hydrolytic cleavage of the silicon–oxygen bond of the SiO2 model compound Si(OH)2F-OSi(OH)3 by H2O in an aqueous medium, in neat water with 6 additional explicit waters, associative route by ωB97M-V/C-PCM//B3LYP-D4 (remark: this method missed its lab check) -> Gibbs free energy of the reactant complex relative to the separated reactants at 25 °C -3.5 kJ/mol, first transition-state free energy referenced to the reactants at infinite separation (silicon–oxygen bond formation, 25 °C) 30.1 kJ/mol, G(first intermediate, adduct) − G(separated reactants) at 25 °C 29.8 kJ/mol, ΔG of the second intermediate vs. separated reactants (adduct, 25 °C) 38.3 kJ/mol, G(TS3, H transfer) − G(isolated reactants) at 25 °C 45.3 kJ/mol, relative free energy ΔG of the adduct INT3 at 25 °C with the separated reactants as reference 41.1 kJ/mol